Computed values

formula	space group	system	functional	surface formation energy [J m⁻²]
NbPSe	Immm, No. 71	(001)-oriented surface, 6.2 Å film	SevenNet-0 (machine-learned potential)	1.09